Calculated properties

## MoRu₂Co (space group P6̄m2)
HISS results
N(E) within ~0.2 eV of EF: 0.606 states/eV per atom
electron spin polarization in an energy window around EF: -29.73 %

## Nb₂WMoSe₈ (space group P6̄m2), neutral point defect W(Nb), 36-site supercell
rVV10 results
N(E) within ~0.4 eV of EF: 0.416 states/eV per atom